First-principles data

We ran r²SCAN on hexagonal VCo7 (P-6m2, no. 187) and found that its shear modulus is 97.1 GPa, its Young's modulus is 252 GPa and its universal anisotropy index is 0.21.

We ran r²SCAN on Sc2Ni6B (Fm-3m) and found that its shear modulus is 30.9 GPa, its Young's modulus is 87.5 GPa and its universal anisotropy index is 1.1.

When tetragonal LaNiZnSn2 (P4/nmm, no. 129) is calculated with r²SCAN, the shear modulus is 24.3 GPa, the Young's modulus is 66.6 GPa, the Poisson ratio is 0.37 and the universal anisotropy index is 1.8.

We ran r²SCAN on tetragonal Sr2Zn3Ga5 (P-4m2, no. 115) and found that its shear modulus is 27.1 GPa and its universal anisotropy index is 0.25.

We ran r²SCAN on tetragonal Sr2NiIr3Si4 (P-4m2, no. 115) and found that its shear modulus is 42.6 GPa, its Young's modulus is 116 GPa, its Poisson ratio is 0.36, its hydrostatic bulk modulus is 133 GPa and its universal anisotropy index is 0.91.

When Nb3Cr2Ru (P4/mmm) is calculated with r²SCAN, the shear modulus is 63.9 GPa, the Young's modulus is 174 GPa and the universal anisotropy index is 1.7.

We ran r²SCAN on rhombohedral Ce2H4Se (R-3m, no. 166) and found that its shear modulus is 48.0 GPa, its Young's modulus is 118 GPa, its Poisson ratio is 0.23, its density is 5.87 g/cm³, its hydrostatic bulk modulus is 71.7 GPa and its universal anisotropy index is 0.37.

We ran r²SCAN on tetragonal Sr2CuZn4Ge3 (P-4m2, no. 115) and found that its shear modulus is 29.3 GPa and its universal anisotropy index is 0.53.

We ran r²SCAN on rhombohedral Ni2RuIrAl4 (R-3m, no. 166) and found that its shear modulus is 67.7 GPa, its Young's modulus is 182 GPa, its Poisson ratio is 0.35 and its universal anisotropy index is 3.6.

When tetragonal HfRuRhSn (I-4m2, no. 119) is calculated with r²SCAN, the shear modulus is 97.9 GPa, the Young's modulus is 253 GPa, the Poisson ratio is 0.29, the density is 12.5 g/cm³, the hydrostatic bulk modulus is 206 GPa and the universal anisotropy index is 0.24.